Simulation summary

clean m-HfO2(-111) surface with an adsorbed In_6 cluster, lowest form found, unreacted with the surface / PBEsol (remark: the same calculation in r2SCAN+rVV10 missed its lab check; a larger cell may hold a lower, longer shape; the flat form isn't level) / Eb = [n E_adatom/slab − E_cluster/slab − (n − 1) E_slab]/n 0.67 eV / reaction energy for cluster(N) → cluster(N−1) + isolated adatom, all adsorbed 0.89 eV / mean adsorption energy per atom relative to free atoms (positive = exothermic) 2.08 eV / energy required to break up into separate 4- and 2-atom clusters on the surface 1.25 eV / energy required to break up into separate 3- and 3-atom clusters on the surface 1.25 eV
a 4-atom Bi cluster on Mo(110), lowest form found, unreacted with the surface / RPBE (remark: the same calculation in r2SCAN+rVV10 missed its lab check; a much lower form may have been missed) / Eb = [n E_adatom/slab − E_cluster/slab − (n − 1) E_slab]/n -0.14 eV / reaction energy for cluster(N) → cluster(N−1) + isolated adatom, all adsorbed -0.21 eV / mean adsorption energy per atom relative to free atoms (positive = exothermic) 3.60 eV / energy required to break up into separate 2- and 2-atom clusters on the surface -0.30 eV
6-atom copper cluster supported on monolayer PtSe2 in the 1T phase, lowest form found, unreacted with the surface / PBEsol (remark: the same calculation in r2SCAN+rVV10 missed its lab check) / Eb = [n E_adatom/slab − E_cluster/slab − (n − 1) E_slab]/n 0.64 eV / reaction energy for cluster(N) → cluster(N−1) + isolated adatom, all adsorbed 1.22 eV / energy per atom above the bulk-metal reference 1.27 eV / mean adsorption energy per atom relative to free atoms (positive = exothermic) 2.80 eV / energy required to break up into separate 4- and 2-atom clusters on the surface 1.94 eV
a 4-atom Ti cluster on Cu(111), lowest form found, unreacted with the surface / PBEsol (remark: the same calculation in r2SCAN+rVV10 missed its lab check) / Eb = [n E_adatom/slab − E_cluster/slab − (n − 1) E_slab]/n 0.89 eV / reaction energy for cluster(N) → cluster(N−1) + isolated adatom, all adsorbed 1.15 eV / energy per atom above the bulk-metal reference 1.09 eV / mean adsorption energy per atom relative to free atoms (positive = exothermic) 4.73 eV / energy required to break up into separate 2- and 2-atom clusters on the surface 1.59 eV
Rh2 cluster on H-terminated Si(110) (one H per top Si atom), lowest form found, including any reaction with the surface / rev-vdW-DF2 (remark: the same calculation in r2SCAN+rVV10 missed its lab check; it reacts with the surface, and a lower structure may well be missing) / Eb = [n E_adatom/slab − E_cluster/slab − (n − 1) E_slab]/n 0.61 eV / energy per atom above the bulk-metal reference 1.09 eV / mean adsorption energy per atom relative to free atoms (positive = exothermic) 5.03 eV
2-atom platinum cluster on the (0001) surface of cobalt, lowest form found, unreacted with the surface / r2SCAN+rVV10 (remark: this method missed its lab check) / Eb = [n E_adatom/slab − E_cluster/slab − (n − 1) E_slab]/n 0.18 eV / reaction energy for cluster(N) → cluster(N−1) + isolated adatom, all adsorbed 0.36 eV / energy per atom above the bulk-metal reference 0.56 eV / mean adsorption energy per atom relative to free atoms (positive = exothermic) 5.55 eV
4-atom copper cluster supported on β-Si3N4(10-10) bearing 4.5 NH2 and 4.5 NH per square nanometre, lowest form found, unreacted with the surface / r2SCAN+rVV10 (remark: this method missed its lab check; may include a change of the surface itself) / Eb = [n E_adatom/slab − E_cluster/slab − (n − 1) E_slab]/n 1.20 eV / reaction energy for cluster(N) → cluster(N−1) + isolated adatom, all adsorbed 1.69 eV / energy per atom above the bulk-metal reference 1.67 eV / mean adsorption energy per atom relative to free atoms (positive = exothermic) 2.47 eV / energy required to break up into separate 2- and 2-atom clusters on the surface 0.91 eV
5-atom copper cluster on the (111) surface of platinum, lowest form found, unreacted with the surface / r2SCAN+rVV10 (remark: this method missed its lab check; the program warned about an electronic state) / Eb = [n E_adatom/slab − E_cluster/slab − (n − 1) E_slab]/n 0.23 eV / reaction energy for cluster(N) → cluster(N−1) + isolated adatom, all adsorbed 0.39 eV / energy per atom above the bulk-metal reference 0.18 eV / mean adsorption energy per atom relative to free atoms (positive = exothermic) 3.96 eV / energy required to break up into separate 3- and 2-atom clusters on the surface 0.60 eV
a 4-atom Pt cluster on Ti(0001), lowest form found, unreacted with the surface / r2SCAN+rVV10 (remark: this method missed its lab check; a larger cell may hold a lower, longer shape; the slab's magnetism may be an artefact) / Eb = [n E_adatom/slab − E_cluster/slab − (n − 1) E_slab]/n 0.17 eV / reaction energy for cluster(N) → cluster(N−1) + isolated adatom, all adsorbed 0.21 eV / energy per atom above the bulk-metal reference -1.26 eV / mean adsorption energy per atom relative to free atoms (positive = exothermic) 7.37 eV / energy required to break up into separate 2- and 2-atom clusters on the surface 0.28 eV
cluster of 2 Ag atoms on the bare MgO(100) surface, lowest form found, unreacted with the surface / HSE06+D3(BJ)//r2SCAN+rVV10 (remark: the same calculation in r2SCAN+rVV10 missed its lab check) / Eb = [n E_adatom/slab − E_cluster/slab − (n − 1) E_slab]/n 0.67 eV / reaction energy for cluster(N) → cluster(N−1) + isolated adatom, all adsorbed 1.35 eV / mean adsorption energy per atom relative to free atoms (positive = exothermic) 1.38 eV
a 2-atom Cu cluster on monolayer 1T-HfS2, lowest form found, unreacted with the surface / rev-vdW-DF2 (remark: the same calculation in r2SCAN+rVV10 missed its lab check) / Eb = [n E_adatom/slab − E_cluster/slab − (n − 1) E_slab]/n -0.31 eV / reaction energy for cluster(N) → cluster(N−1) + isolated adatom, all adsorbed -0.62 eV / energy per atom above the bulk-metal reference 1.32 eV / mean adsorption energy per atom relative to free atoms (positive = exothermic) 2.28 eV
a 5-atom Ir cluster on α-cristobalite SiO2(101) with 4.9 Cl per nm², lowest form found, unreacted with the surface / r2SCAN+rVV10 (remark: this method missed its lab check; may include a change of the surface itself; rests on an intact structure that is metastable against reacting with the surface) / Eb = [n E_adatom/slab − E_cluster/slab − (n − 1) E_slab]/n 2.53 eV / reaction energy for cluster(N) → cluster(N−1) + isolated adatom, all adsorbed 4.12 eV / energy per atom above the bulk-metal reference 3.45 eV / mean adsorption energy per atom relative to free atoms (positive = exothermic) 4.12 eV / energy required to break up into separate 3- and 2-atom clusters on the surface 5.28 eV